We ran PBE (216 sites) and PyCCE on NV⁻ in diamond with back Ge, 1.1% ¹³C and found that its number of nuclear memories per center is 0.373, its T2,Ramsey is 1.55 µs and its Hahn-echo T2 is 0.902 ms.